| Formula | Symmetry | Case | Theory | Remark | Result |
|---|---|---|---|---|---|
| hydroxylated monoclinic ZrO2 (-111) facet with 4.5 μ-OH groups per nm² | - | surface Zr atom (bonded to 6 O, and to I of the adsorbate; 1.5 Å below the adsorbate-free surface's top heavy atom) beside intact adsorbed SiH2I2, surface coverage 0.75 nm⁻² | r²SCAN on r²SCAN+rVV10 geometries | at best metastable, as a reacted form is lower; a bond of the surface opens | Q_Bader of Zr (ground state) 2.62 e; net Bader charge of the core-ionized zirconium atom, core-hole charge included 2.63 e |
| low quartz (SiO2) | - | germanium at the silicon position neighboring an oxygen vacancy (Ge_Si–V_O), net magnetization 1 μB (q = +1), 0 μB (q = 0), metastable geometry for q = 0 | DD-r²SCAN | one charge is never the lowest (negative U) | (+/0) charge transition level above the VBM 5.33 eV; (+/0) charge transition level below the CBM 5.25 eV |
| wurtzite GaN | P63mc | Fe on Ga's site next to Sn on Ga's site, charge +1, spin 5/2, about Cs symmetry, nucleus: N with 3 Ga at 1.95 Å and 1 Fe at 1.96 Å, 1.96 Å from the atom with the most spin, mean of 2 alike | PBEsol on HSE06 geometries | - | ¹⁴N isotropic hyperfine coupling constant 4.03 MHz; axial part b of the ¹⁴N hyperfine interaction (A∥ = a_iso + 2b) 0.96 MHz; ¹⁴N NQCC -0.71 MHz; net spin within the atom's Voronoi cell 0.205 electrons |
| orthorhombic (Pca2_1) Hf0.5Zr0.5O2(001) ferroelectric capacitor with Ti-terminated TiN(111) electrodes at zero bias | - | 8 cation planes thick, ordered alloy, rock-salt TiN strained to fit the film, abrupt single-domain model, polarization counted from cubic fluorite, polarized from bottom to top, with one added H atom in the bottom electrode, one per 79 Å², neutral cell, planes counted from the interface that the polarization points away from | r²SCAN+rVV10 | not checked against measurements; the film became distorted at an interface | mean cation Bader charge q_Bader in cation plane 7 2.54 e; mean cation Bader charge q_Bader in cation plane 8 1.96 e |
| HfO2 in the non-polar Pbcn orthorhombic phase with uncompensated vacancies at 1.56% of the O sites | - | pseudomorphic to the polar phase's (001) plane biaxially strained by 0%, adopting its own minimum-energy orientation, Hf32O63 cell | DFT (r2SCAN) | not checked against measurements | ΔE vs. polar Pca21 film 56.9 meV per formula unit |
| hydroxylated m-HfO2(-111) with 2.3 terminal and 2.3 bridging OH groups per nm² | - | gain peak (mostly the bend of CH bonded to two C and Hf; the 2nd highest in wavenumber of 4 such) in the infrared difference spectrum (after less before, reacting groups only, field normal to the surface, 20 cm-1 line width) of the step O-H* + HfCp2Cl2 → O-Hf(C5H5)2Cl* + HCl, lateral cell size 1.3 nm² | r²SCAN+rVV10 | not checked against measurements; other bonds also changed, which the equation doesn't show; the product may have lower forms | increase in infrared intensity per cell (equivalent single line of the same height) 1.1 km/mol |
| Li-Hf co-doped h-BN-like AlN (4.17% Li, 8.33% Hf of cation sites), constrained to be planar | - | unstressed, disorder represented by a single Al42Hf4Li2N48 quasirandom cell | HSE06 on r²SCAN+rVV10 geometries | not checked against measurements | valence band top measured from that of the wurtzite phase, using anion alignment 0.50 eV; shift of the conduction band minimum from its wurtzite-phase value, referenced to the anions -0.26 eV |
| surface decomposition of AlHCl* to AlCl* + H* on the Al termination of Ni2Al3(10-11) | - | - | rev-vdW-DF2 | this method missed its lab check | ETS − EIS, with the adsorbed reactant as initial state 0.35 eV |